With r²SCAN with semicore states, we obtain for an O atom (bonded to 2 In and 2 Zn at 1.97 to 2.28 Å) in a-InGaZnO (In:Ga:Zn = 2:1:3) (melt-quench model no. 6, without defects) (remark: such values missed their lab check; a learned potential made the glass) an electric quadrupole coupling constant C_Q of the O-17 nucleus of 2.53 MHz. Calculations on an O atom (bonded to 3 Ga at 1.89 to 1.92 Å) in amorphous Ga-Zn mixed oxide with a molar Ga-to-Zn ratio of 2:1 (melt-quench model no. 3, without defects) with LAK on r²SCAN geometries (remark: such values missed their lab check; a learned potential made the glass) yield an electric quadrupole coupling constant C_Q of the O-17 nucleus of 5.64 MHz. Calculations on an O atom (bonded to 2 Ga and 1 Zn; 3.59 Å from the defect) at interstitial H (charge -1; as a hydroxyl; nearest metals Zn at 2.6 Å, Zn at 2.7 Å, In at 3.0 Å, Ga at 3.5 Å and In at 3.8 Å) in amorphous InGaZnO4 with a low mass density of 4.75 g cm⁻³ with HSE06 on r²SCAN geometries (remark: such values missed their lab check; a learned potential made the glass; the structure isn't a minimum in HSE06; metals trap two of the electrons, and in HSE06 such forms are almost never as stable as charge +1; includes a lasting rearrangement of the glass) yield an electric quadrupole coupling constant C_Q of the O-17 nucleus of 5.87 MHz. Calculations on an O atom (bonded to 3 In; 3.31 Å from the defect) at an O vacancy holding one H (charge -1; as H on metal; the missing O was bonded to 3 Ga; nearest metals Ga at 1.5 Å, Ga at 2.1 Å, Ga at 2.4 Å, Ga at 3.7 Å and Ga at 3.8 Å) in a-InGaZnO (In:Ga:Zn = 1:4:1) with LAK on r²SCAN geometries (remark: such values missed their lab check; a learned potential made the glass; metals trap two of the electrons, and in HSE06 such forms are almost never as stable as charge +1) yield an electric quadrupole coupling constant C_Q of the O-17 nucleus of 4.54 MHz. With LAK on r²SCAN geometries, we obtain for an O atom (bonded to 1 In, 1 Ga and 1 Zn; 3.14 Å from the defect) at an O vacancy with one H 2.6 Å away (charge -1; as H on metal; the missing O was bonded to 3 In; the metals nearest to the vacant site are In at 1.5 Å, In at 2.0 Å, In at 2.3 Å, Ga at 3.1 Å and Zn at 3.2 Å) in a-InGaZnO (In:Ga:Zn = 2:3:1) (remark: such values missed their lab check; a learned potential made the glass; metals trap two of the electrons, and in HSE06 such forms are almost never as stable as charge +1) an electric quadrupole coupling constant C_Q of the O-17 nucleus of 3.01 MHz. With LAK on r²SCAN geometries, we obtain for an O atom (bonded to 1 In and 3 Zn; 4.00 Å from the defect) at an O vacancy holding one H (charge -1; as H on metal; the missing O was bonded to 2 In and 2 Zn; nearest metals Zn at 1.9 Å, In at 1.9 Å, Zn at 2.4 Å, In at 2.6 Å and Zn at 3.0 Å) in amorphous In-Zn mixed oxide with a molar In-to-Zn ratio of 1:2 (remark: such values missed their lab check; a learned potential made the glass; it may ionize in a larger cell; metals trap two of the electrons, and in HSE06 such forms are almost never as stable as charge +1) an electric quadrupole coupling constant C_Q of the O-17 nucleus of -1.73 MHz. Calculations on an O atom (bonded to 3 Ga at 1.83 to 1.95 Å) (the 2nd highest in coupling of 3 such) in amorphous Ga-Zn oxide (Ga:Zn = 5:1) (defect-free, quenched sample 4) with LAK on r²SCAN geometries (remark: such values missed their lab check; a learned potential made the glass) yield an electric quadrupole coupling constant C_Q of the O-17 nucleus of 4.96 MHz. Calculations on an O atom (bonded to 3 Ga; 2.78 Å from the defect) at an O vacancy with one H 2.2 Å away (charge -1; as H on metal; the missing O was bonded to 3 Ga; the metals nearest to the vacant site are Ga at 1.5 Å, Ga at 1.6 Å, Ga at 2.2 Å, In at 3.2 Å and Ga at 3.4 Å) in amorphous In-Ga oxide (In:Ga = 1:5) with HSE06 on r²SCAN geometries (remark: such values missed their lab check; a learned potential made the glass; metals trap two of the electrons, and in HSE06 such forms are almost never as stable as charge +1) yield an electric quadrupole coupling constant C_Q of the O-17 nucleus of 6.11 MHz. Calculations on an O atom (bonded to 1 In and 2 Ga at 1.89 to 2.11 Å) in amorphous In-Ga mixed oxide with a molar In-to-Ga ratio of 2:1 (melt-quench model no. 8, without defects) with r²SCAN with semicore states (remark: such values missed their lab check; a learned potential made the glass) yield an electric quadrupole coupling constant C_Q of the O-17 nucleus of 4.57 MHz. Calculations on an O atom (bonded to 4 Zn; 3.83 Å from the defect) at interstitial H (charge -1; as a hydroxyl; nearest metals Zn at 2.3 Å, Zn at 2.5 Å, Zn at 2.8 Å, Zn at 3.0 Å and Zn at 3.4 Å) in amorphous Ga-Zn mixed oxide with a molar Ga-to-Zn ratio of 1:5 with DFT (r2SCAN) (remark: such values missed their lab check; a learned potential made the glass; metals trap two of the electrons, and in HSE06 such forms are almost never as stable as charge +1; includes a lasting rearrangement of the glass) yield an electric quadrupole coupling constant C_Q of the O-17 nucleus of -2.10 MHz and an electric field gradient asymmetry parameter of 0.79. With DFT (r2SCAN), we obtain for an O atom (bonded to 3 In and 1 Ga; 3.24 Å from the defect) at interstitial H (charge -1; as a hydroxyl; nearest metals In at 2.5 Å, In at 2.5 Å, Ga at 2.5 Å, Ga at 2.6 Å and In at 2.6 Å) in amorphous In-Ga oxide (In:Ga = 1:2) (remark: such values missed their lab check; a learned potential made the glass; metals trap two of the electrons, and in HSE06 such forms are almost never as stable as charge +1; the sign means little, as η is near 1) an electric quadrupole coupling constant C_Q of the O-17 nucleus of 3.67 MHz and an electric field gradient asymmetry parameter of 0.96. With LAK on r²SCAN geometries, we obtain for an O atom (bonded to 1 Ga and 3 Zn; 3.12 Å from the defect) at an O vacancy (charge 0; the missing O was bonded to 3 Ga; nearest metals Ga at 1.4 Å, Ga at 1.7 Å, Ga at 2.4 Å, Zn at 3.4 Å and Zn at 3.7 Å) in amorphous Ga-Zn mixed oxide with a molar Ga-to-Zn ratio of 1:2 (remark: such values missed their lab check; a learned potential made the glass; includes a lasting rearrangement of the glass) an electric quadrupole coupling constant C_Q of the O-17 nucleus of -1.88 MHz. Calculations on an O atom (bonded to 2 In and 1 Ga; 3.28 Å from the defect) at an O vacancy (charge +2; the missing O was bonded to 3 In and 1 Ga; nearest metals In at 2.0 Å, In at 2.1 Å, Ga at 2.3 Å, In at 2.5 Å and Ga at 3.3 Å) in amorphous In-Ga mixed oxide with a molar In-to-Ga ratio of 1:1 with LAK on r²SCAN geometries (remark: such values missed their lab check; a learned potential made the glass) yield an electric quadrupole coupling constant C_Q of the O-17 nucleus of 2.20 MHz. Calculations on an O atom (bonded to 3 In and 1 Zn; 3.54 Å from the defect) at an O vacancy holding two H (charge 0; as two H on metals; the missing O was bonded to 3 In; nearest metals In at 2.0 Å, In at 2.1 Å, In at 2.2 Å, In at 3.3 Å and Zn at 3.3 Å) in amorphous In-Zn mixed oxide with a molar In-to-Zn ratio of 5:1 with LAK on r²SCAN geometries (remark: such values missed their lab check; a learned potential made the glass) yield an electric quadrupole coupling constant C_Q of the O-17 nucleus of -1.82 MHz. With r²SCAN with semicore states, we obtain for an O atom (bonded to 1 In and 3 Zn at 1.98 to 2.33 Å) in amorphous In-Zn oxide (In:Zn = 1:3) (defect-free, quenched sample 5) (remark: such values missed their lab check; a learned potential made the glass) an electric quadrupole coupling constant C_Q of the O-17 nucleus of 2.69 MHz. With DFT (r2SCAN), we obtain for an O atom (bonded to 3 In and 1 Zn; 2.85 Å from the defect) at interstitial H (charge -1; as a hydroxyl; nearest metals Zn at 2.5 Å, In at 2.6 Å, In at 2.6 Å, Zn at 2.7 Å and In at 2.9 Å) in amorphous In-Zn mixed oxide with a molar In-to-Zn ratio of 2:1 (remark: such values missed their lab check; a learned potential made the glass; it may ionize in a larger cell; metals trap two of the electrons, and in HSE06 such forms are almost never as stable as charge +1; includes a lasting rearrangement of the glass) an electric quadrupole coupling constant C_Q of the O-17 nucleus of -2.93 MHz and an electric field gradient asymmetry parameter of 0.61.